DFT results

Crystal & Space group & System & Theory & Remark & ω$_{max}$(Γ) [cm^-1] \\
\hline
CaAuSb & No. 186 & +2.4% uniaxial strain along [1-100], other dimensions held & PET-OMat-S (machine-learned potential) & without LO-TO splitting & 185 \\
ScLiS$_2$ & No. 156 & - & PET-MAD-S 1.6 (machine-learned potential) & without LO-TO splitting & 409 \\
BaPdLiIn & No. 160 & - & DFT-HSE06 & without LO-TO splitting & 369 \\
Ag$_4$LiI$_5$ & No. 166 & - & DFT-r2SCAN & without LO-TO splitting & 247 \\